First-principles data

Q: What does DFT-PBE give for β-tantalum [P4₂/mnm]?
A: The density of states N(E) averaged over approximately EF ± 0.4 eV is 0.863 states/eV per atom.

Q: What does vdW-DF give for Cd₂SeS [P4/mmm] (remark: doubtful)?
A: The density of states N(E) averaged over approximately EF ± 0.4 eV is 0.113 states/eV per atom.